Computed values

compound  space group  system  method  remark  result
diamond cubic Si  Fd-3m  S on Si's site, charge +1, 1 unpaired electron, no free-carrier scattering, 1e20 defects/cm³  r²SCAN + T-matrix and Boltzmann transport  this method missed its lab check on dopants that give free carriers; leaves out scattering by the defect's spin or reorientation  κL (300 K, defect mass perturbation only) 163 W m⁻¹ K⁻¹; phonon thermal conductivity at 300 K with defect-induced force-constant changes but no mass difference 61.2 W m⁻¹ K⁻¹
an isolated pair of neutral Be and N atoms  -  lowest electronic state found, the interaction energy over the bare nuclei's repulsion  scalar-relativistic r²SCAN  not checked against measurements  screening function at an interatomic distance of 1.2 Å -0.000453; screening function at an interatomic distance of 1.3 Å -0.00357
gas-phase reaction Al(CH3CH(CH2)CH3)2Cl → Al(CH3CH(CH2)CH3)(CH3)Cl + CH3CHCH2  -  -  r²SCAN+rVV10//PBE0-D3(BJ)  the same calculation in ωB97M-V missed its lab check on main-group barriers  ΔH‡ at 298 K for one step 125.3 kJ/mol
non-polar orthorhombic (Pbcn) HfO2 with Al on 6.25% of the cation sites, compensating vacancies on 1.56% of the O sites and uncompensated vacancies on 1.56% of the O sites  -  stress-free, Hf30Al2O62 SQS supercell, one configuration  DFT-r2SCAN  not checked against measurements  pseudocubic short-axis length 4.888 Å; median of the three pseudocubic lattice parameters 5.186 Å; maximum pseudocubic lattice parameter 5.683 Å
charge-compensated La/Y co-doped polar orthorhombic Hf0.5Zr0.5O2 (Pca2_1) with La on 6.25% and Y on 6.25% of cation sites and vacancies on 3.12% of O sites  -  zero stress, single Hf14Zr14La2Y2O62 SQS, homogeneous polarization switching via Pbcm, O ions crossing the cation planes  DFT-r2SCAN  the same calculation in r2SCAN+rVV10 missed its lab check; real films switch at far lower fields  ideal coercive field from the steepest point of the switching energy profile, forward 18.3 MV/cm; intrinsic coercive field from the maximum slope of the switching path, backward 31.6 MV/cm
hydroxylated monoclinic HfO2 (-111) facet with 2.3 terminal OH and 2.3 μ-OH groups per nm²  -  C atom (in C12H27HfO3; bonded to 3 H and C; one of 9 alike) of the adsorbed product of the step O-H* + Hf(OtBu)4 → O-Hf(OtBu)3* + tBuOH, adsorbate coverage of 0.76 per nm²  r²SCAN ΔSCF on r²SCAN+rVV10 geometries  its lab check passed, but had no case like this; the product may have lower forms  carbon 1s ionisation energy referred to the adsorbate-free surface's vacuum level after calibration against a single measured line 290.21 eV
freestanding (101)-oriented ZrO2 thin film 8 cation layers thick, cut from the ferroelectric orthorhombic Pca2_1 phase  -  [001] polar axis, 1×2 in-plane cell, 3 OH⁻ per 74 Å² cell bound to the positive side, each balanced by one H⁺ bound to the negative side  one-shot HSE06 on r²SCAN+rVV10 orbitals and geometries  not checked against measurements; sensitive to the arrangement of H  ionisation energy minus that of the adsorbate-free film (taken from the bulk valence band edge, mean of both sides) -0.79 eV
the reaction HI* → H* + I* on Si-terminated MnP-type RhSi(011) (axes b < a < c)  -  -  harmonic transition-state theory on rev-vdW-DF2  this method missed its lab check on barriers; the saddle is mainly another motion than the bond's breaking  log10 kf(200 °C) in s⁻¹ 11.0; log10 kf(300 °C) in s⁻¹ 11.4; log10 kf(400 °C) in s⁻¹ 11.6; 300 °C reverse rate constant per site at unit coverages, log10(k/s⁻¹) 1.3; log10 of the reactive sticking coefficient at 300 °C -0.1
a stack of MoS2, WS2 and MoS2 (bottom to top) in AbA BcB CaC stacking  -  sites lettered from the bottom, anions in capitals, strained to a common lattice  HSE06 on r²SCAN+rVV10 geometries  not checked against measurements  valence band maximum at the Γ point with respect to the top-surface vacuum level -5.742 eV; fraction of the VBM probability density in layer 1 from the bottom 14 %; fraction of the VBM probability density in layer 2 from the bottom 66 %; fraction of the VBM probability density in layer 3 from the bottom 20 %; E_CBM at K w.r.t. the vacuum above the top surface -4.320 eV; share of the CBM partial charge density in layer 1 from the bottom 100 %
SiN(C(CH3)(NCH(CH3)2))(CH(CH3)2) adsorbed on Ni/Si-terminated NiSi(111)  -  -  r²SCAN+rVV10//rev-vdW-DF2  the same calculation in rev-vdW-DF2 missed its lab check  reaction energy of formation from gaseous CH4, NH3, SiH4 and H2 4.76 eV
ZnInGaO4 (zinc indium gallium oxide)  R3m  interstitial silicon  r²SCAN with HSE06 band edges + a hydrogenic model with r²SCAN's band mass  a lower state may be missing; the host's gap may be too narrow  (+2/+1) defect level above the top of the valence band 2.92 eV; (+2/+1) defect level below the bottom of the conduction band 0.11 eV; (+1/0) defect level above the top of the valence band 3.00 eV; (+1/0) defect level below the bottom of the conduction band 0.03 eV
(305)[010] symmetric tilt GB in C11b-structured MoSi2  -  -  RPBE  not checked against measurements; a lower structure may exist  interfacial energy of the grain boundary 1.847 J/m²
β-Ga2O3  -  interstitial nitrogen, spin magnetic moments of 2 and 1 μB in charge states +1 and 0, respectively, metastable in charge state +1  HISS  such values missed their lab check  vertical emission energy for radiative electron capture at charge state +1 1.03 eV; vertical photoionisation energy for electron release from charge state 0 4.20 eV
acac* + H2O* → Hacac* + OH* on Mo(321)  -  Hacac: acetylacetone (enol), acac: acetylacetonate  harmonic transition-state theory on r²SCAN+rVV10//rev-vdW-DF2  the same calculation in rev-vdW-DF2 missed its lab check on barriers  200 °C forward rate constant per site at unit coverages, log10(k/s⁻¹) 8.6; 300 °C forward rate constant per site at unit coverages, log10(k/s⁻¹) 9.2; 400 °C forward rate constant per site at unit coverages, log10(k/s⁻¹) 9.6; 300 °C reverse rate constant per site at unit coverages, log10(k/s⁻¹) 5.0
amorphous In-Zn-O with In:Zn = 1:3  -  mean spectrum of 8 random O atoms, quenched sample no. 2, free of defects, convolved with a 1 eV broadening function, energies calibrated on the observed peak of ZnO  LAK with a full core hole on r²SCAN geometries  such values missed their lab check; a learned potential made the glass  photon energy at which the O K-edge absorption cross section first reaches 0.25 Mb 531.67 eV; centroid energy of the O K-edge absorption spectrum between 528 and 548 eV 538.48 eV; E_peak (O K-edge XAS, peak 1 of 2) 534.3 eV; position of the 2nd of 2 oxygen K-edge absorption peaks 537.6 eV
amorphous Ga-Zn-O with Ga:Zn = 1:5  -  Zn atom (bonded to 3 O at 1.83 to 2.06 Å), defect-free, melt-quenched sample 1  LAK on r²SCAN geometries  such values missed their lab check; a learned potential made the glass; the sign means little, as η is near 1  ⁶⁷Zn quadrupolar coupling constant C_Q 45.5 MHz